IrCu in P4/nmm, (101) surface, 10.1 Å film | DFT (PBEsol) | electronic density of states near the Fermi level (within about 0.2 eV) 0.988 states/eV per atom
Co₄Pt₃Ni in Immm, #71, (010) face, 9.3 Å thick film | DFT (PBEsol) | electronic density of states near the Fermi level (within about 0.2 eV) 1.246 states/eV per atom | spin polarization around the Fermi energy -61.17 % | largest atomic spin magnetic moment 2.001 Bohr magnetons
FePt₂Ni₆ in C2/m, #12, (001) face, 7.2 Å thick film | r2SCAN meta-GGA | electronic density of states near the Fermi level (within about 0.2 eV) 0.923 states/eV per atom | spin polarization around the Fermi energy -70.35 % | largest atomic spin magnetic moment 3.196 Bohr magnetons
Pt₃In in P6₃/mmc, #194, (0001) face, 11.5 Å thick film | r2SCAN meta-GGA | electronic density of states near the Fermi level (within about 0.2 eV) 0.847 states/eV per atom
BaInGa₂Ge in C2, #5, (100) face, 9.7 Å thick film | HISS+SOC (remark: doubtful) | electronic density of states near the Fermi level (within about 0.2 eV) 0.247 states/eV per atom
Mg₂Zn₃Al₂, film with its surfaces parallel to the (010) planes, thickness ≈ 10 Å, indices referred to the ordered cell, Ag substituted for the outermost Mg | DFT (PBEsol) (remark: doubtful) | electronic density of states near the Fermi level (within about 0.2 eV) 0.415 states/eV per atom
CaTl₃ in Pm3̄m, #221, (111) face, 22.0 Å thick film | rMS-RPBEl | electronic density of states near the Fermi level (within about 0.2 eV) 0.553 states/eV per atom
NiCuAl in Cmcm, #63, (010) face, 5.9 Å thick film | N12 (remark: doubtful) | electronic density of states near the Fermi level (within about 0.2 eV) 0.444 states/eV per atom